monoclinic Cs2S3Sn [No. 12]; r2SCAN+rVV10; volume: 35.7 Å^3/atom
rhombohedral Cl12CsCu4Pb3 [No. 155]; r2SCAN+U+rVV10; net spin moment: 0.05 Bohr magnetons per atom
orthorhombic AgCu4 [No. 59]; r2SCAN; real part of the dielectric function at 633 nm: -11; ε2 at 633 nm: 7.1
hexagonal Ge3MnSr [No. 194]; r2SCAN; spectral position of the reflectivity minimum: 420 nm; reflectance at the dip: 51 %